yttrium rhodium aluminum germanide YRhAl₄Ge₂ (space group R3̄m), Co substitutional on Rh, 1 in 4 by OFR2 => DOS near EF (about ±0.4 eV) 0.275 states/eV per atom